Calculated properties

[PBEsol on HSE06 geometries] c-Si, B_Si-Crᵢ pair, charge 0, spin 5/2, about C3v symmetry, nucleus: Si with 4 Si at 2.35 to 2.36 Å, 4.61 Å from the atom with the most spin, mean of 3 alike: integrated spin magnetization in the atom's Voronoi volume = 0.013 electrons
[HSE06] 4H-SiC in P63mc, As on Si's site next to interstitial O, 4H polytype, charge 0, spin 1/2, on the quasi-cubic site of Si, about C1 symmetry, nucleus: Si with 4 C at 1.88 to 1.89 Å, 2.73 Å from the atom with the most spin (remark: this charge is never the stable one; probably depends on the cell's size): integrated spin magnetization in the atom's Voronoi volume = 0.055 electrons, integrated s spin density inside the atomic PAW sphere = 0.003 electrons, spin-up minus spin-down p occupation in the atom's PAW sphere = 0.005 electrons, d-orbital spin population in the atom's PAW sphere = 0.011 electrons
[PBEsol on HSE06 geometries] monoclinic HfO₂ in P2₁/c, Cᵢ, charge +1, spin 1/2, about C1 symmetry, nucleus: Hf with 7 O at 2.07 to 2.22 Å and 1 C at 2.39 Å, 2.39 Å from the atom with the most spin: integrated spin magnetization in the atom's Voronoi volume = 0.093 electrons
[r2SCAN on HSE06 geometries] beta-Si3N4 in P63/m, Ti on Si's site next to a vacancy of N, charge -3, spin 1, on the N site with 3 Si at a mean 1.74 Å, about Cs symmetry, nucleus: Si with 4 N at 1.71 to 1.75 Å, 5.14 Å from the atom with the most spin, mean of 2 alike (remark: the ground state is unsure): integrated spin magnetization in the atom's Voronoi volume = 0.004 electrons
[r2SCAN on HSE06 geometries] HfSiO₄ in I4₁/amd, V_Hf, charge +1, spin 1/2, about C1 symmetry, nucleus: Si with 4 O at 1.60 to 1.70 Å, 1.7 Å from the atom with the most spin (remark: the state is in doubt): integrated spin magnetization in the atom's Voronoi volume = -0.010 electrons